{"compound": "beta-trisilicon tetranitride", "system": "gold substitutional on silicon, charge 0, spin 1/2, about C1 symmetry, nucleus: N with 2 Si at 1.68 to 1.70 Å and 1 Au at 1.95 Å, 3.27 Å from the atom with the most spin", "method": "PBEsol on HSE06 geometries", "remark": "the ground state is unsure", "isotropic ¹⁴N hyperfine coupling a [MHz]": 5.40, "axial ¹⁴N hyperfine coupling b (A∥ = a + 2b) [MHz]": 6.01, "quadrupole coupling eQVzz/h of ¹⁴N [MHz]": 2.51, "net spin on the atom (in its Voronoi cell) [electrons]": 0.111}
{"compound": "wurtzite gallium mononitride", "system": "nitrogen self-interstitial, charge 0, spin 1/2, about Cs symmetry, nucleus: N with 1 N at 1.34 Å and 2 Ga at 1.89 Å, part of the defect, 1.34 Å from the atom with the most spin", "method": "DFT-HSE06", "isotropic ¹⁴N hyperfine coupling a [MHz]": 2.81, "axial ¹⁴N hyperfine coupling b (A∥ = a + 2b) [MHz]": 12.0, "quadrupole coupling eQVzz/h of ¹⁴N [MHz]": -5.24, "field-gradient asymmetry η": 0.33, "net spin on the atom (in its Voronoi cell) [electrons]": 0.199, "net s spin on the atom (in its PAW sphere) [electrons]": 0.003}
{"compound": "2H-aluminium nitride", "system": "germanium substitutional on nitrogen, charge 0, spin 1/2, about C1 symmetry, nucleus: N with 4 Al at 1.88 to 1.91 Å, 3.14 Å from the atom with the most spin, mean of 2 alike", "method": "DFT-HSE06", "isotropic ¹⁴N hyperfine coupling a [MHz]": 13.2, "axial ¹⁴N hyperfine coupling b (A∥ = a + 2b) [MHz]": 3.68, "quadrupole coupling eQVzz/h of ¹⁴N [MHz]": 0.32, "field-gradient asymmetry η": 0.35, "net spin on the atom (in its Voronoi cell) [electrons]": 0.071, "net s spin on the atom (in its PAW sphere) [electrons]": 0.005}
{"compound": "sinoite (disilicon dinitride oxide)", "system": "tin substitutional on silicon, charge -1, spin 1/2, about C1 symmetry, nucleus: N with 2 Si at 1.68 to 1.69 Å and 1 Sn at 2.05 Å, 2.05 Å from the atom with the most spin", "method": "DFT-HSE06", "remark": "this charge is never the stable one", "isotropic ¹⁴N hyperfine coupling a [MHz]": 20.5, "axial ¹⁴N hyperfine coupling b (A∥ = a + 2b) [MHz]": 2.43, "quadrupole coupling eQVzz/h of ¹⁴N [MHz]": -2.04, "field-gradient asymmetry η": 0.14, "net spin on the atom (in its Voronoi cell) [electrons]": 0.049, "net s spin on the atom (in its PAW sphere) [electrons]": 0.007}